First-principles data

LuCoGa5 [P4/mmm] was studied in r2SCAN meta-GGA, where its cell volume per atom equals 16 Å^3/atom.
Ba₂RuHgO₆ (barium ruthenium mercury oxide) [Fm-3m] was studied in r2SCAN meta-GGA, where its magnetic moment equals 0.2 μB/atom.
the Pd-Pt-Fe compound Pd₃Pt₂Fe₃ [R-3m] was studied in EAM (force field) (remark: not the ground state), where its cell volume per atom equals 13 Å^3/atom.
CuInSnTeSe₃ [P1] was studied in HSE06 hybrid DFT, where its cell volume per atom equals 29 Å^3/atom.
Na₂LiCu₃C₆ (sodium lithium copper carbide) [R32] was studied in r2SCAN meta-GGA, where its photon energy at which the absorption coefficient reaches 10 μm⁻¹ equals 2.161 eV, its R at 589 nm equals 22.85 %, its refractive index n (λ = 589 nm) equals 2.775, its imaginary part of the refractive index at 589 nm equals 0.370, its refractive index n (λ = 193 nm) equals 1.428 and its imaginary part of the refractive index at 193 nm equals 0.518.
Within HSE06 hybrid DFT, Rb₂ScSbSe₄ [P2/m] is found to have a formation energy of -1.3 eV atom⁻¹.
Within r2SCAN meta-GGA, the Ti-Fe-Ir compound TiFe₄Ir [F-43m] (+1.2% uniaxial deformation along [001]) (remark: doubtful) is found to have a cell volume per atom of 13 Å^3/atom.
H₂MgF₄ [C2/m] was studied in HSE06+D3(BJ), where its computed direct gap Eg,dir equals 8.869 eV.
Within MACE-MPA-0 (machine-learned potential), Cs₂MoF₆ (cesium molybdenum fluoride) [P-3m1] is found to have a cell volume per atom of 21 Å^3/atom.
Within HSE06 hybrid DFT, In₆N₅As [P31m] (-1.6% uniaxial deformation along [11-20]) is found to have a computed direct gap Eg,dir of 0.303 eV.
Within HSE06 hybrid DFT, lead orthogermanate [I4/mmm] is found to have a computed bandgap of 2.4 eV.
TlPrCdSe₃ (thallium praseodymium cadmium selenide) [Cmcm] was studied in HISS, where its highest spin moment of any atom equals 1.992 Bohr magnetons.
Sr2TaO4 [I4/mmm] was studied in MS-B86bl, where its cell volume per atom equals 15 Å^3/atom.
Cu₂UF₆ (copper uranium fluoride) [P321] was studied in HSE06 hybrid DFT, where its formation energy equals -2.7 eV atom⁻¹.
Within vdW-DF-cx, Hf2Zr2CN3 [R-3m] is found to have a cell volume per atom of 12 Å^3/atom.
Cs6TeSO8F2 [F-43m] was studied in DFT (PBEsol), where its cell volume per atom equals 24 Å^3/atom.
AuH₄WNTe₄ [I-4] was studied in SCAN+rVV10, where its cell volume per atom equals 21 Å^3/atom.
Within r2SCAN meta-GGA, Hf₃SiO₈ [I-42m] is found to have a formation energy of -3.6 eV atom⁻¹.
K2TeI6 [R-3] was studied in optB88-vdW, where its cell volume per atom equals 43 Å^3/atom.
FrRb₂TaTe₄ (francium rubidium tantalum telluride) [I-42m] (I222 atomic arrangement) was studied in optPBE-vdW, where its computed bandgap equals 1.4 eV.
AlMnSb₂O₈ [Cmmm] (at the lattice parameters of CrMnSb₂O₈) was studied in r2SCAN meta-GGA, where its highest spin moment of any atom equals 3.761 Bohr magnetons.
the Co-Ag-Cu-Ru compound Co₂Ag₂CuRu [C2/m] was studied in DFT (PBEsol), where its lattice constant a equals 9.410 Å, its lattice parameter b equals 5.313 Å, its unit-cell edge length c equals 7.973 Å, its D_calc equals 10.24 g/cc, its mean distance to the closest neighbouring atom equals 2.510 Å and its lattice angle β of the conventional cell equals 125.8 °.
Within r2SCAN meta-GGA, the Sc-Ta compound ScTa₅ [P-62m] (P = 1 GPa) is found to have a DOS within ~0.2 eV of EF of 1.099 states/eV per atom and a H − H(Cm) of 75.38 meV atom⁻¹.
BaPbHf₂O₆ (barium lead hafnium oxide) [Fm-3m] was studied in HSE06 hybrid DFT, where its computed direct gap Eg,dir equals 4.488 eV.